Calculated properties

1. BiInB2O6 in No. 5, element: B: r2SCAN, with a core hole mean B 1s binding energy with a core hole 188.82 eV, range of the B 1s binding energies over the sites 0.00 eV